Computed values

- AgAu4Pd (P-6m2, No. 187): GGA-PBEsol volume 17.0 Å³ per atom